Calculated properties

Mo grain-boundary diffusion in the (11-24)[1-100] symmetric tilt GB of HCP Ru was studied in r2SCAN meta-GGA (remark: this method missed its lab check), where its ΔE_seg (reference: most stable solute site in bulk Ru, negative = segregation favored) equals -0.15 eV.
Within LAK on r2SCAN geometries, a Ga atom (bonded to 4 O; 3.81 Å from the defect) at an O vacancy with one H 2.2 Å away (charge -1; as H on metal; the missing O was bonded to 2 In and 1 Zn; the metals nearest to the vacant site are Zn at 1.7 Å, In at 2.0 Å, In at 2.4 Å, Zn at 2.9 Å and Ga at 3.5 Å) in amorphous In-Ga-Zn oxide (In:Ga:Zn = 2:1:2) (remark: such values missed their lab check; a learned potential made the glass; metals trap two of the electrons, and in HSE06 such forms are almost never as stable as charge +1) is found to have a ⁷¹Ga C_Q of -13.7 MHz.
Within ωB97M-V//r2SCAN+rVV10, the reaction Al(CH3COO)* + F* + CH3COOH(g) → Al(CH3COO)2* + HF(g) at a top Al atom (originally bonded to 3 F and 3 O) on fluorinated α-Al2O3(0001), θ(F) = 10.2 nm⁻² (rebuilt surface, 1.37 nm² simulation cell) (remark: not checked against measurements; the surface has many rebuilt forms, and lower ones may exist) is found to have a reaction energy ΔE for taking up the ligand of -0.61 eV.
CH3OH* → CH2OH* + H* on Mo(321) already carrying 6.3 × 10¹⁴ I adatoms/cm² (1.11 nm² of surface per periodic cell) was studied in RPBE//rev-vdW-DF2 (remark: not checked against measurements), where its reaction energy at infinite separation of the adsorbed species equals 0.29 eV.
Within ωB97M-V/C-PCM//B3LYP-D4, aqueous-phase Si–H bond scission by H2O with NH3 assistance in the Si model cluster Si(SiH3)2F-H (3 additional explicit H₂O, etchant at 1 mol L⁻¹, associative reaction path) (remark: this method missed its lab check; the change with temperature is unreliable) is found to have a log₁₀(k_TST/s⁻¹) per bond (80 °C, [etchant] = 1 M) of 2.7.
the gas-phase dissociative electron attachment e⁻ + La(OH)(OEt)2 → La(OEt)2⁻ + OH was studied in CCSD(T)//ωB97X-D3(BJ) (remark: not checked against measurements), where its 0 K thermochemical limit for the reaction equals 4.34 eV.
A Si atom (in C3H9Si; bonded to 3 C, and to N of the surface) of the adsorbed product of the step N-H* + SiMe3(NMe2) → N-SiMe3* + HNMe2 on θ-TaN(0001), with a full layer of NH in the places of the next N (coverage = 1.12/nm2) was studied in PBEsol ΔSCF on r2SCAN+rVV10 geometries (remark: its lab check passed, but had no case like this; an idealized termination; the program warned about the relaxation's electronic state; the slab is probably too thin, so it may be 0.4 eV off; the product may have lower forms; the hole is probably overscreened in this small cell), where its Si 2p3/2 core-level binding energy (CLBE, Fermi-level reference, aligned to one measured peak) equals 100.51 eV.
The reaction ZnEt2 → ZnEt* + Et* (dissociative adsorption) on hexagonal BN, one layer thick (calculated in a cell of 1.35 square nanometers) was studied in rev-vdW-DF2//r2SCAN+rVV10 (remark: r2SCAN+rVV10 missed its lab check on barriers), where its activation energy E_a measured from the adsorbed state equals 1.45 eV, its E(TS) − E(separated reactants) equals 0.98 eV, its E_a,rev equals 0.12 eV and its effective barrier (largest climb from any state to a later one along the reaction path) equals 1.45 eV.
Within r2SCAN on HSE06 geometries, the (Si_Al + Zr_Al) complex in wurtzite AlN (charge +1, spin 1/2, about C1 symmetry, nucleus: Zr with 5 N at 2.03 to 2.73 Å, part of the defect and with the most spin) (remark: not checked against measurements) is found to have a quadrupole interaction constant eQV_zz/h for zirconium-91 of -20.4 MHz.
Within r2SCAN meta-GGA, an O vacancy holding one H (charge -1; with two electrons trapped on metals) in amorphous InZnO_x (In/Zn = 2/1) (remark: not checked against measurements; a learned potential made the glass; with the core hole its sign may differ; most sites may ionize in a larger cell; some sites aren't minima in HSE06; some sites include a lasting rearrangement of the glass; most sites are probably less stable than at charge +1) is found to have a 1σ dispersion of the initial-state O 1s binding energy shift among 22 sites, averaged per site over O within 4 Å of the defect, relative to the same atoms without the defect of 0.07 eV.
An O atom (bonded to 2 In and 2 Zn at 1.90 to 2.15 Å) in a-In–Ga–Zn–O with cation ratio In:Ga:Zn = 5:1:3 (pristine structure from quench run 6) was studied in HSE06 on r2SCAN geometries (remark: such values missed their lab check; a learned potential made the glass), where its C_Q(¹⁷O) equals -2.01 MHz.
Within PBEsol on HSE06 geometries, the (Sc_Mg + Ti_Mg) complex in rock salt MgO (charge +1, spin 1, about C2v symmetry, nucleus: Ti with 6 O at 2.13 to 2.16 Å, part of the defect and with the most spin) (remark: transition-metal guests' couplings missed their lab check; the orbital term is left out, and may be large) is found to have an axial component of the ⁴⁷Ti hyperfine tensor, (A∥ − a_iso)/2 of -5.56 MHz.
The band of the Mo-N stretch of NH2 bonded to Mo (mixed with the motion of the slab's own bonds; one mode per cell) at the reacting site after the step O-MoOCl3* + NH3 → O-MoOCl2(NH2)* + HCl (earlier: MoOCl4 binds at O-H and loses Cl as HCl) on α-cristobalite SiO2(101) slab bearing 4.9 single silanols (≡Si-OH) per square nanometer of surface (cell covering 1.6 square nanometres) was studied in r2SCAN+rVV10 (remark: not checked against measurements; the product may have lower forms; less sure, as it couples to atoms that were held), where its per-cell infrared absorption intensity for light polarized normal to the surface equals 0.0 km/mol.
Within r2SCAN meta-GGA, CoSi2 in Fm-3m is found to have a ΔE_f of -0.4 eV per atom. Experimentally, CoSi2 (Fm-3m) has a formation enthalpy of -24.6 kcal/mol (298 K).
Within r2SCAN meta-GGA, an O atom (bonded to 2 In and 2 Ga; 3.08 Å from the defect) at an O vacancy holding one H (charge +1; as H on metal; the missing O was bonded to 1 In, 1 Ga and 1 Zn; nearest metals Ga at 1.8 Å, Zn at 1.9 Å, In at 2.3 Å, Ga at 3.2 Å and Ga at 3.5 Å) in a-In–Ga–Zn–O with cation ratio In:Ga:Zn = 3:2:1 (remark: not checked against measurements; a learned potential made the glass; without the cell's charged background, about 0.2 eV higher per unit of positive charge; with the core hole its sign may differ) is found to have an O 1s binding energy shift without final-state effects, relative to the O average in the defect-free film of 0.56 eV and an initial-state O 1s core-level binding energy shift relative to the same atom in the defect-free structure of 0.19 eV.
the gas-phase dissociative electron attachment e⁻ + PH(NEtMe)2 → P(NEtMe)2⁻ + H was studied in PBE0-D3(BJ)//ωB97X-D3(BJ) (remark: not checked against measurements), where its 0 K thermochemical limit for the reaction equals 2.59 eV.
Within rev-vdW-DF2//r2SCAN+rVV10, SiF4 adsorption on OH- and H-covered Ge(100)-2×1, one OH and one H per dimer, all OH on the same side of the row (intact molecule, surface coverage 0.78 nm^-2) (remark: not checked against measurements) is found to have an adsorption energy E_ads (negative = exothermic) of -0.54 eV.
tetragonal (P42/nmc) Hf0.5Zr0.5O2:Ta,N with Ta at a cation-site fraction of 12.5% and N at an anion-site fraction of 6.25% (cell and ions relaxed to zero stress, single Hf14Zr14Ta4O60N4 SQS cell) was studied in GGA-PBEsol (remark: the same calculation in r2SCAN+rVV10 missed its lab check; the tetragonal cell is distorted, and is tetragonal only on average), where its mean strain-clamped static permittivity, electronic plus ionic equals 51.2, its smallest principal static relative permittivity, strain-clamped equals 21.9, its intermediate principal static dielectric constant (strain-clamped) equals 54.1 and its highest principal static k value at fixed strain equals 77.7.
the reaction of InF2(H2O)–OIn(OH)2(H2O) (model compound for In2O3) with HF and the H3O⁺ ion that cleaves the In–O linkage in water (via initial addition of the incoming ligand to the metal, 1 M etchant as a preformed complex, 3 added explicit waters) was studied in ωB97M-V/SMD//B3LYP-D4 (remark: this method missed its lab check; the change with temperature is unreliable; the metal has fewer neighbors than in many solids, so may react far more easily than its film; the metal may hold too few waters; ωB97M-V's barriers on metals are below measured ones; forms with a further bridge, which can be much lower, were left out), where its ΔG‡(80 °C, largest rise from reactants or any earlier minimum) equals 47.8 kJ mol⁻¹ and its per-bond log10 TST rate (rate in s⁻¹) for 1 M preassociated etchant at T = 80 °C equals 5.8.
Within r2SCAN molecular dynamics, one impact of a neutral 15 eV Ar atom on (100)-oriented silicon with 13.5 × 10¹⁴ fluorine atoms/cm² added to its bare p(2×2) asymmetric-dimer surface (incident along the normal, aimed at a point 0.1 Å from the middle of the widest gap between the top atoms, trajectory axis 1.44 Å from F sitting 0.5 Å below the top and 0.89 Å from Si sitting 3.5 Å below the top, slab temperature 0 K) (remark: one trajectory, not a mean) is found to have a kinetic energy of the atoms remaining in or on the target in the last MD frame (356 fs) of 5.42 eV, an increase in potential energy at the end of the 356 fs run of 4.56 eV and a final energy loss to the surrounding solid through damping after 356 fs of 3.07 eV.
a free-standing (10-10) film of 6 cation layers cut from wurtzite (P63mc) AlN (3×2 cell, bare, doped with 1 Lu for Al per 92 Å² cell, dopants in the middle layers) was studied in r2SCAN+rVV10 (remark: not checked against measurements), where its ECN_av(Lu) equals 4.0, its mean Lu bond distance equals 2.118 Å, its mean Bader charge q_B of lutetium equals 1.84 e and its average bond vector change in regions remote from the dopants equals 0.01 Å.
Within r2SCAN on HSE06 geometries, B on Si's site next to Mg on Si's site in beta-Si3N4 in P63/m (charge 0, spin 1/2, about C1 symmetry, nucleus: B with 3 N at 1.48 to 1.50 Å, part of the defect, 2.75 Å from the atom with the most spin) is found to have an e²qQ/h for ¹¹B of 3.39 MHz and a net spin within the atom's Voronoi cell of -0.001 electrons.
An O atom (bonded to 2 In and 1 Ga at 1.83 to 2.09 Å) in a-In–Ga–Zn–O with cation ratio In:Ga:Zn = 3:1:1 (pristine structure from quench run 7) was studied in HSE06 on r2SCAN geometries (remark: such values missed their lab check; a learned potential made the glass), where its C_Q(¹⁷O) equals 5.77 MHz.
Within HSE06 hybrid DFT, a Si dangling bond (backed by three Si) with added H near the interface of HfO2/SiO2 on Si(001) (0.6 Å below the upper SiO2/Si(001) interface (interface 1), in the Si) (remark: one site in one model) is found to have a spin-only total magnetic moment of the supercell, charge state 0 of 0.00 μ_B.